Simulation summary

## 4H-SiC, O$_{C}$-Ge$_{Si}$ complex, 4H, charge state +1, S = 1/2, hexagonal C and quasi-cubic Si sites, approximately Cs symmetry
PBEsol on HSE06 geometries results
N↑ − N↓ summed over all C atoms: 0.26 electrons
N↑ − N↓ summed over all Ge atoms: 0.36 electrons
N↑ − N↓ summed over all O atoms: 0.11 electrons
N↑ − N↓ summed over all Si atoms: 0.27 electrons

## β-Si$_3$N$_4$, Ge$_{Si}$-C$_{Si}$ complex, charge state -1, total spin 1/2, approximate point group C1
HSE06 results
N↑ − N↓ summed over all C atoms: 0.62 electrons
N↑ − N↓ summed over all Ge atoms: 0.04 electrons
N↑ − N↓ summed over all N atoms: 0.21 electrons
N↑ − N↓ summed over all Si atoms: 0.13 electrons